Calculated properties

| Compound | Symmetry | System | Functional | Average DOS within approximately ±0.2 eV of the Fermi level [states/eV per atom] |
|---|---|---|---|---|
| Ir4CuAl5 | P4/mmm | - | r²SCAN+SOC | 0.180 |
| Sc2Sb | - | (101) film, ~7 Å thick, outermost Sc replaced by Y | WC | 1.726 |